Simulation summary

triclinic Mg7Ge9O24 [P1, #1]
functional: an optimally tuned hybrid with spin-orbit coupling
calculated E_gap: 4.70 eV

rhombohedral Sn7As18 [R-3m, #166]
functional: r2SCAN+rVV10
rigidity modulus: 23 GPa
Young's modulus: 57 GPa

triclinic ThCe2PbGe4O16 [P1, #1]
functional: r2SCAN
K0: 167 GPa

orthorhombic Sn2NiPr [Cmcm, #63]
functional: r2SCAN
theoretical density: 7.87 g cm⁻³
density of states at the Fermi level: 0.451 per eV per atom

trigonal ReSc4Y7N12 [P3m1, #156]
functional: a learned potential, on a structure that the potential relaxed and DFT didn't
volume after relaxation with a machine-learning interatomic potential instead of DFT: 12.85 Å^3/atom
ΔEf with both energy and relaxation from an ML potential instead of DFT: -1.735 eV/atom
MLP-predicted formation energy with respect to competing phases for a structure relaxed by the MLP only, without DFT: 103 meV per atom

monoclinic Be3Zn2Te5 [P21, #4]
functional: r2SCAN
cell volume per atom: 24.9 Å^3/atom

orthorhombic Sn2InCuCo2Ta2Hf [Imm2, #44], (132) facet, without spin polarization
functional: r2SCAN
remark: may be polar
γ_surf: 2.22 J m⁻²

tetragonal Au2Cu2O3 [I41/amd, #141]
functional: r2SCAN
K0: 137 GPa

monoclinic ReGe2 [C2/m, #12]
functional: LDA
magnetization M: 0.00 μ_B/atom

orthorhombic BeZn3O4 [Pmn21, #31]
functional: HSE06
calculated direct gap Eg^dir: 3.51 eV

BeZnAsI [P3m1]
functional: r2SCAN+rVV10
theoretical density: 4.62 g cm⁻³
signed distance to the hull of all other phases (positive above): 179 meV per atom
crystal binding energy relative to isolated atoms: 2.72 eV/atom

Ti7N8 [Fm-3m]
functional: r2SCAN
rigidity modulus: 201 GPa
Young's modulus: 482 GPa

hexagonal Al3RbCs2Si3 [P63/mcm, #193]
functional: r2SCAN
cell volume per atom: 32.0 Å^3/atom

monoclinic ordered Hf1.5Ti4.5Sn3C4 [Pm, #6]
functional: r2SCAN
magnetization M: 0.00 μ_B/atom

orthorhombic Ta2HgO6 [Pbcn, #60]
functional: HSE06
calculated E_gap: 4.56 eV

monoclinic Be2Cd5O7 [C2, #5]
functional: r2SCAN
K0: 128 GPa

orthorhombic InZn2AsTe2 [Imm2, #44]
functional: r2SCAN+rVV10
cell volume per atom: 28.1 Å^3/atom

tetragonal CdLa2BaSe5 [I4/mcm, #140]
functional: r2SCAN+rVV10
magnetization M: 0.00 μ_B/atom

triclinic Mo6CaLi2Se8 [P-1, #2]
functional: r2SCAN
enthalpy of formation: -0.91 eV/atom

tetragonal ZrAs2 [P4/nmm, #129], (110) facet
functional: r2SCAN
γ_surf: 0.94 J m⁻²

orthorhombic Pt4NiCa [Cmmm, #65]
functional: r2SCAN
site magnetic moment (max.): 0.70 μ_B
μ_0M_s: 0.00 T
absolute spin polarisation at the Fermi level: 0.00 %
energy gain of the FM state over the most stable alternative spin configuration: -6.5 meV per magnetic atom

tetragonal Ni2Na2N [P4/mmm, #123]
functional: r2SCAN
K0: 93 GPa

rhombohedral DyCsTe2 [R-3m, #166]
functional: HSE06
theoretical density: 5.77 g cm⁻³
signed distance to the hull of all other phases (positive above): -70 meV per atom

orthorhombic AlZr3Ge2Si3 [Fdd2, #43], (310) facet
functional: r2SCAN
electron work function: 4.05 eV

SrO2 [Pa-3]
functional: HSE06
calculated direct gap Eg^dir: 5.18 eV

orthorhombic SnPt2CoHf3Sb2 [Imm2, #44]
functional: r2SCAN
K0: 148 GPa

Sc2GeO5 [Pnnm], (120) surface
functional: r2SCAN
γ_surf: 1.15 J m⁻²

tetragonal V4BaC4 [P-42m, #111]
functional: r2SCAN
enthalpy of formation: -0.33 eV/atom

rhombohedral Ta4GaTe8 [R3m, #160], (11-20) facet
functional: r2SCAN
r2SCAN E_ads(CH4, molecular): -0.37 eV

rhombohedral Pt6La2Si [R-3m, #166]
functional: LDA
magnetization M: 0.00 μ_B/atom

tetragonal AlLa2BaO4N [I4/mcm, #140]
functional: r2SCAN
theoretical density: 6.25 g cm⁻³
signed distance to the hull of all other phases (positive above): 91 meV per atom
crystal binding energy relative to isolated atoms: 6.23 eV/atom

brownmillerite AlFeCa2O5
functional: r2SCAN+U
enthalpy of formation: -2.91 eV/atom
measured: formation enthalpy -5080 kJ/mol for Ca4Al2Fe2O10 (298 K)